Task: estimate the r²SCAN result for Sb at the Σ3 (111)[1-10] symmetric tilt grain boundary of bcc Mo (segregation site: most compressed Mo, boundary area per solute atom = 0.69 nm²) (remark: this method missed its lab check).
Answer: energy of the segregated solute minus that of the solute on a substitutional site in bulk Mo -0.48 eV